Calculated properties

Formula  Symmetry  Theory  Remark  Result  measured
K2S2O7  P1  PBE  -  density 2.17 g/cm³  K2S2O7 (monoclinic, C2/c): density 2.512 g/cm³
Rb2LiCuCl6  P-3m1  r2SCAN+rVV10  -  largest atomic moment 0.81 μB; magnetisation 0.00 T; lead of parallel spins over the best other order -24 meV per magnetic atom  -
LiRuGe  P4/nmm  PBE  -  net magnetic moment 0.09 μB per atom  -
BaCr3S3  P63/m  r2SCAN  -  largest atomic moment 3.29 μB; magnetisation 0.32 T; size of the spin polarisation at Fermi level 100 %; lead of parallel spins over the best other order -296 meV per magnetic atom  -
MgAl2SiN4  Pmn21  r2SCAN  -  density 3.21 g/cm³; cohesive energy 5.59 eV/atom  -
SrCo2RuO6  C2  a learned potential, which relaxed it where DFT didn't  -  volume, as a learned potential alone relaxes it 12.43 Å³ per atom; formation energy, as a learned potential alone relaxes it -1.639 eV per atom; energy above rivals, as a learned potential alone relaxes it 43 meV per atom  -
ErPd2In  Fm-3m  r2SCAN  4f moments left out  net magnetic moment 0.00 μB per atom  -
TlBiSe2  P-3m1  r2SCAN+rVV10  -  density 7.82 g/cm³; cohesive energy 2.99 eV/atom  -
Ba5Bi2O9Cl2  R-3m  r2SCAN  -  formation energy -2.27 eV per atom  -
HAsO3  P1  r2SCAN  -  density 3.42 g/cm³; energy above competing phases 22 meV/atom; cohesive energy 3.90 eV/atom  -
ScNi2Sb  Fm-3m  r2SCAN  -  formation energy -0.53 eV per atom  -
LiTiCl4  I-4m2  r2SCAN+U  -  density 2.42 g/cm³; energy above competing phases 66 meV/atom  -